First-principles data

diffusion Monte Carlo on cohesion (with LDA's fixed nodes) gives Li<sub>2</sub>BeCl<sub>4</sub> (space group Pnma) a diffusion Monte Carlo cohesive energy of 3.641 eV per atom.
diffusion Monte Carlo on cohesion (with LDA's fixed nodes) predicts that Sr<sub>10</sub>O(PO<sub>4</sub>)<sub>6</sub> (space group P3) has a diffusion Monte Carlo cohesive energy of 5.70 eV per atom.
diffusion Monte Carlo on cohesion (with LDA's fixed nodes) gives CaAg2Te2 (space group P-3m1) a diffusion Monte Carlo cohesive energy of 3.23 eV per atom.
diffusion Monte Carlo on cohesion (with LDA's fixed nodes) gives KCaP3O9 (space group P-6c2) a diffusion Monte Carlo cohesive energy of 5.34 eV per atom.
diffusion Monte Carlo on cohesion (with LDA's fixed nodes) predicts that Mg<sub>2</sub>(BO<sub>3</sub>)F (space group Pnma) has a diffusion Monte Carlo cohesive energy of 5.74 eV per atom.
diffusion Monte Carlo on cohesion (with LDA's fixed nodes) predicts that Al2SeS2 (space group I41md) has a diffusion Monte Carlo cohesive energy of 4.30 eV per atom.
When BaTe (Fm-3m) is measured, the cohesive energy is 707 kJ/mol (heats of formation). diffusion Monte Carlo on cohesion (with LDA's fixed nodes) gives rock-salt barium telluride a diffusion Monte Carlo cohesive energy of 4.32 eV per atom.
diffusion Monte Carlo on cohesion (with LDA's fixed nodes) gives Si2N3H (space group Cmc21) a diffusion Monte Carlo cohesive energy of 5.53 eV per atom.
diffusion Monte Carlo on cohesion (with LDA's fixed nodes) gives SrCaMgP<sub>2</sub> (space group Cmc2<sub>1</sub>) a diffusion Monte Carlo cohesive energy of 3.581 eV per atom.
diffusion Monte Carlo on cohesion (with LDA's fixed nodes) gives Na<sub>2</sub>P<sub>2</sub>S<sub>6</sub> (space group P2<sub>1</sub>/m) a diffusion Monte Carlo cohesive energy of 3.32 eV per atom.
diffusion Monte Carlo on cohesion (with LDA's fixed nodes) gives Si2ON2 (space group Cmc21) a diffusion Monte Carlo cohesive energy of 6.25 eV per atom.
diffusion Monte Carlo on cohesion (with LDA's fixed nodes) predicts that Al<sub>2</sub>SiTe (space group I-42d) has a diffusion Monte Carlo cohesive energy of 3.735 eV per atom.